At the DD-r²SCAN level, Ir on In's site in zinc-blende InP [F-43m] (net spin 0 μB at charge +2 and 1 μB at charge +1) (remark: from an extrapolated curve; such barriers missed their lab check, and real ones can be far lower) shows a classical barrier to electron trapping by the defect in charge state +2, from configuration-coordinate curves of 1.20 eV.
According to a collision-limit estimate on r²SCAN-D4//PBE0-D3(BJ), the gas-phase reaction LaCp2(NMe2) → LaCp2 + NMe2 (remark: not checked against measurements) has a common logarithm of an upper bound on the high-pressure-limit rate constant in s⁻¹ at 200 °C of -16.0, a common logarithm of an upper bound on the high-pressure-limit rate constant in s⁻¹ at 300 °C of -9.9 and a common logarithm of an upper bound on the high-pressure-limit rate constant in s⁻¹ at 400 °C of -5.7.
At the HSE06-D3(BJ)//r²SCAN+rVV10 level, the etch step (*N)2(*NH)HfF + HF(g) + H2O(g) → (*N)2HfF2···*NH2 + H2O(g) (HF adding across the Hf-N back bond (to *NH), with H2O as the proton's relay; Hf in place of the reacting Si atom; the site also has a dative bond to *NH) on β-Si3N4(0001) with 6.0 NH2 and 6.0 NH per nm² (1.50 nm² cell) shows a calculated E_gap (thin slab, incl. surface states, before reaction) of 4.33 eV, an energy of the highest occupied state of the initial slab, referenced to vacuum of -5.16 eV, an energy of the lowest unoccupied state of the initial slab, referenced to vacuum of -0.83 eV, a calculated electronic gap of the thin product slab (surface states included, no gas-phase products present) of 4.54 eV, a top of the slab's occupied states relative to vacuum at the end of the step, with any evolved gas removed of -5.33 eV and a vacuum-referenced energy of the slab's lowest unoccupied state after reaction and desorption of any volatile product of -0.78 eV.
According to LAK ΔSCF on r²SCAN geometries, a Ga atom (neighbours O at 1.79, 1.83, 1.88 and 1.90 Å; nearest metal Ga at 2.91 Å; 2.97 Å from the defect) at interstitial H (charge +1; as a hydroxyl; nearest metals Ga at 2.4 Å, Ga at 2.6 Å, In at 2.6 Å, Ga at 2.8 Å and Ga at 2.9 Å) in amorphous In-Ga-Zn oxide (In:Ga:Zn = 1:4:1) (remark: not checked against measurements; a learned potential made the glass; includes a lasting rearrangement of the glass; without the cell's charged background, about 0.2 eV higher per unit of positive charge) has a ΔBE(Ga 2p) relative to the Ga mean in the defect-free film of 0.44 eV.
At the r²SCAN+rVV10 level, the reaction C6H4N3* + H2O → benzotriazole + OH* at a full inhibitor layer of benzotriazole (bound by benzotriazole → C6H4N3* + ½ H2; 4.7 per nm²) on clean Cu(111) (slab cell with a surface area of 1.48 nm²) (remark: this method missed its lab check on layers' densities and losses; includes a rearrangement of the surface) shows an activation barrier relative to the adsorbed state of 0.09 eV.
According to RPBE, cubic BAs (boron arsenide) [F-43m, no. 216] (stretched along [100], otherwise unconstrained) (remark: the same calculation in r2SCAN missed its lab check) has an ideal tensile strength (first maximum of the true stress) of 45.5 GPa.
At the HISS level, F on O's site in amorphous InGaZnO4 of low density (5.53 g/cm³) (Fermi level at the conduction band minimum, against ½F2 and ½O2) (remark: a learned potential made the glass; not checked against measurements; some of its traps are shallow in r2SCAN, and may ionise in a larger cell) shows a site-to-site standard deviation of the formation energy in charge state -1 of 0.56 eV.
According to r²SCAN+rVV10, an N atom (in C8H24N4Ta; bonded to 2 C and Ta; N-C 1.45 to 1.46 Å, N-Ta 2.01 Å) of reacted Ta(NMe2)5 (split into C8H24N4Ta (on Al and Ru), C2H5N (on Al and Ru) and H (on Ru)) on clean RuAl(110) (adsorbed at a surface density of 1.00 × 10¹⁴ per cm²) (remark: other products may be lower) has a vertical distance above the highest heavy atom of the adsorbate-free surface of 3.3 Å.